Computed values

Sr<sub>3</sub>ZnTaNbO<sub>9</sub> (P3m1) by r²SCAN (remark: doubtful: the cell and its end members may not have kept one structure) → energy of mixing from Sr3ZnTa2O9 and Sr3ZnNb2O9 in the P-3m1 structure -0.274 meV/atom